DFT results

## cubic ZrCu2Cd (space group Fm-3m)
r²SCAN, for the best-conducting or the mean polarisation results
first plasmon energy Ep (best-conducting or mean polarisation): 12.66 eV

## tetragonal Ag2FeGaTe4 (space group P-4m2)
HSE06 hybrid DFT results
computed electronic band gap: 0.80 eV

## Tc2B2C (space group P63/mmc)
r2SCAN meta-GGA results
energy above the lowest-energy combination of other phases: 42 meV per atom
DOS at the Fermi level: 0.23 per eV per atom

## ThCH (space group P-3m1)
r²SCAN+rVV10 results
formation energy from the elements: -0.32 eV per atom

## hexagonal NaHSe (space group P63mc)
HSE06 hybrid DFT results
computed minimum direct band gap: 3.49 eV

## monoclinic Li2AlCl5 (space group P21)
r²SCAN+rVV10 results
bulk modulus: 12 GPa
shear modulus G: 6 GPa
Young's modulus of elasticity: 16 GPa

## demicheleite-(I) (BiSI) (space group Pnma)
r2SCAN meta-GGA results
high-frequency dielectric constant: 9.22

## Li2Si (space group R-3m)
r²SCAN+rVV10, from the Fermi surface results
average plasma frequency: 4.17 eV

## orthorhombic NaBa2O (space group Cmme)
DFT (PBEsol) results
ρ_max/ρ_min over crystal directions: 1.62
e-ph-limited resistivity at 300 K, minimised over current direction: 24.17 μΩ·cm
electrical resistivity of a square nanowire 8 nm wide at 300 K: 45.9 μΩ·cm
Drude relaxation time at 300 K: 31.8 fs
DFT-PBEsol intraband plasma frequency: 2.29 eV
Ziman resistivity ρe-ph at T = 77 K: 6.09 μΩ·cm

## trigonal V2Ru (space group P-3m1)
r2SCAN meta-GGA results
spin polarization P of the electric current (P < 0 for minority spin): 0.0 %
minimum directional plasma frequency: 3.55 eV
largest plasma energy ħω_p along any direction: 4.66 eV
average ρλ product: 13.8 10⁻¹⁶ Ω m²
ρλ along the best axis: 9.8 10⁻¹⁶ Ω m²
ρλ along the worst axis: 17.3 10⁻¹⁶ Ω m²

## rhombohedral EuHfZr2N4 (space group R3m)
r2SCAN meta-GGA results
formation energy from the elements: -1.84 eV per atom

## Ar3Hg (space group P63/mmc)
r²SCAN+rVV10 results
magnetization M: 0.00 μB/atom

## Zr2N2ICl (space group P2/m)
r²SCAN+rVV10 results
crystallographic density Dx: 5.34 g/cm3
energy above the lowest-energy combination of other phases: -6 meV per atom
cohesive energy (E_coh): 5.99 eV per atom

## monoclinic Hg4TaCl6 (space group C2/m)
r²SCAN+rVV10 results
second-highest principal plasma energy divided by the highest: 0.98

## orthorhombic BrF3 (space group P212121)
r²SCAN+rVV10 results
magnetization M: 0.00 μB/atom

## rock salt DyS
r2SCAN meta-GGA results
formation energy from the elements: -2.28 eV per atom